PBE predicts that the (11-20) surface of ordered In0.6Ga0.4P0.4As0.6 in No. 160 (film thickness 6.3 Å) has a ⟨dNN⟩ of 2.494 Å, a vertical distance between the film's topmost and bottommost nuclei of 4.936 Å and a minimum distance between any two atoms of 2.341 Å.